{"compound": "non-crystalline Zn2SiO4", "system": "reaction Zn-O + CH3OH → Zn-OCH3 + H-O of one molecule with one Zn-O bond, at one 3.34 Å bond picked for a low transition state, with the attacked Zn bonded to 3 O, and the leaving O to 1 Si and 2 Zn at angles of 65°, 113° and 139° to the bond, in the product", "method": "r2SCAN+rVV10", "remark": "a learned potential made the glass; other bonds change too; the molecule splits at another bond first; the attacked bond doesn't fully break", "attacked-Zn Bader charge [e]": 1.34, "leaving O Bader charge [e]": -1.49, "q_Bader(O of the molecule) [e]": -1.20, "AIM charge on the hydrogen atom being transferred [e]": 0.69}
{"compound": "non-crystalline InGaZnO4", "system": "reaction Zn-O + H2 → Zn-H + H-O of one molecule with one Zn-O bond, at one 2.05 Å bond picked for a low transition state, with the attacked Zn bonded to 4 O, and the leaving O to 2 Ga and 2 Zn at angles of 99°, 113° and 126° to the bond, in the product", "method": "r2SCAN+rVV10", "remark": "a learned potential made the glass; other bonds change too; reducing the cations instead may be far more favourable", "attacked-Zn Bader charge [e]": 1.10, "leaving O Bader charge [e]": -1.30, "q_Bader(attacking H of the molecule) [e]": -0.36, "AIM charge on the hydrogen atom being transferred [e]": 0.59}